First-principles data

BeZnS2 (space group R-3m) by SevenNet-0 (machine-learned potential) -> mean atomic volume 14.4 Å^3/atom
trigonal CdZn5S6 (space group P3m1) by PBE -> mean atomic volume 21.2 Å^3/atom